Computed values

With r2SCAN with semicore states, we obtain for an In atom (bonded to 5 O at 2.08 to 2.27 Å) in amorphous In-Ga-Zn oxide (In:Ga:Zn = 1:2:1) (defect-free, quenched sample 7) (remark: such values missed their lab check, which had only other elements; a learned potential made the glass) a ¹¹⁵In quadrupolar coupling constant C_Q of -178 MHz.